Computed values

Crystal  System  Functional  Remark  Log10 of the net rate per site in s⁻¹, ignoring competing reactions (150 °C)  Log10 of the net rate per site in s⁻¹, ignoring competing reactions (250 °C)  Log10 of the net rate per site in s⁻¹, ignoring competing reactions (350 °C)
a-SiO<sub>2</sub> (4.1 OH/nm²)  reaction O-H* + Ru(EtCp)(NC4H4) → O-Ru(EtCp)* + pyrrole (Ru(EtCp)(NC4H4) = (ethylcyclopentadienyl)(pyrrolyl)ruthenium) at a full inhibitor layer of bis(dimethylamino)dimethylsilane (bound by SiMe2(NMe2)2 + H* → SiC4H12N* + C2H7N; 2.1 per nm²), 1.45 nm² surface unit cell, gas-phase pressure of 10 Pa  transition-state theory on rev-vdW-DF2//r2SCAN+rVV10  not checked against measurements; no saddle was found; one patch of a glass that a learned potential made; the products lie above the transition state; the slab has a lower form; with estimated vibrations  -12.2  -9.2  -7.2